Computed values

We ran optB88-vdW on Sr4Zn2SbAsBi2 [Cm] (remark: doubtful: it includes the strain energy of another functional's geometry) and found that its energy of mixing from Sr2ZnAsBi and Sr2ZnSbBi in the Cmc21 structure is 3.910 meV/atom.